DFT results

| Formula | System | Method | Remark | XPS chemical shift of Se 3d5/2 vs. Se bonded to 2 H in H2Se(g) (adsorbate-free surface work function added) [eV] | Se 3d5/2 binding-energy shift excluding final-state relaxation, with the pre-adsorption surface work function added (reference: Se bonded to 2 H in gas-phase H2Se) [eV] | Final-state (FS) term of the Se 3d5/2 CLS (ref. Se bound to 2 H in H2Se gas, adsorbate-free surface WF added) [eV] |
|---|---|---|---|---|---|---|
| bare Co(0001) | Se atom (bonded to 3 Co of the surface) of reacted H2Se (split into Se (on Co) and 2 × H (on Co)), coverage 1.19 per nm² | r2SCAN ΔSCF on r2SCAN+rVV10 geometries | not checked against measurements; other products may be lower | -4.03 | 0.38 | -4.41 |